Calculated properties

## ordered Ge0.25Si0.75 (P-4m2, tetragonal), Ta-on-Si substitution, ordered alloy, 2g site coordinated by 2 Si and 2 Ge, mean distance 2.38 Å
HSE06 hybrid DFT results
shortest Ta–Si bond length, q = +1: 2.47 Å
Ta displacement from the ideal lattice site, charge state +1: 0.84 Å
shortest Ta–Si bond length, q = 0: 2.51 Å
Ta displacement from the ideal lattice site, charge state 0: 0.02 Å

## loss of one N(CH3)2 ligand from Al(N(CH3)2)3F* to form Al(N(CH3)2)2F* + N(CH3)2* on the Al-terminated Al3Ta(110) facet
rev-vdW-DF2 results
remark: this method missed its lab check; the barrier may be too low, as DFT didn't follow the whole path
activation barrier relative to the adsorbed reactant: 0.28 eV

## the gas-phase reaction MoOBr2 → MoOBr + Br
r2SCAN-D4//PBE0-D3(BJ) results
remark: not checked against measurements
ΔH_rxn at 298 K: 375.1 kJ/mol

## isolated neutral P–Mn atom pair, lowest-energy electronic solution found, vs. two non-interacting atoms
scalar-relativistic ωB97M-V results
remark: not checked against measurements
interaction energy ΔE_int at 1.1 Å: 38.64 eV
interaction energy ΔE_int at 1.2 Å: 24.73 eV
interaction energy ΔE_int at 1.3 Å: 15.38 eV
interaction energy ΔE_int at 1.4 Å: 9.151 eV
interaction energy ΔE_int at 1.5 Å: 5.147 eV
interaction energy ΔE_int at 1.6 Å: 2.615 eV

## AlN(0001) with a mixed termination of 75% Al–NH2 and 25% Al–NH3, after Cl replaces 6.0 × 10¹⁴ NH2 per cm², removal of one surface atom as AlCl3(g), periodic surface cell, 1.00 nm² in area
HSE06//r2SCAN+rVV10 results
remark: not checked against measurements; a rebuilt layer, which a real surface needn't reach; an upper bound; the polar slab has an unscreened field
energy cost of removal at the easiest site found, with any ligands abstracted from the surface: 4.44 eV

## the aqueous conversion of [Sn(C2H8N2)(H2O)2]²⁺ (distorted seesaw, singlet, ligand bound by 2 amine N) to [Sn(C2H9N2)(OH)(H2O)3]²⁺ (square pyramidal, singlet, ligand bound by 1 amine N, protonated at amine N), balanced by liquid water; ligand, in any protonation state: ethylenediamine
ωB97M-V/SMD//B3LYP-D4 with no outer waters results
remark: not checked against measurements
standard ΔG at 25 °C: 21.9 kJ/mol

## monoclinic zirconia, Si-on-O substitution, 4e Wyckoff site with mixed coordination by zirconium (3) and oxygen (1), ⟨d⟩ = 2.21 Å over all neighbours
DD-RSH-CAM results
shortest Si–Zr bond length, q = -4: 2.44 Å
Si displacement from the ideal lattice site, charge state -4: 1.27 Å

## InGaZnO4 in the amorphous phase, In atom (bonded to 5 O; 3.97 Å from the defect) at an O vacancy holding one H (charge -1; as H on metal; the missing O was bonded to 1 In, 1 Ga and 1 Zn; nearest metals In at 1.9 Å, Ga at 2.1 Å, Zn at 2.1 Å, Ga at 2.8 Å and Ga at 3.2 Å)
HSE06 on r2SCAN geometries results
remark: such values missed their lab check, which had only other elements; a learned potential made the glass; it may ionize in a larger cell; metals trap two of the electrons, and in HSE06 such forms are almost never as stable as charge +1
QCC C_Q for In-115: 287 MHz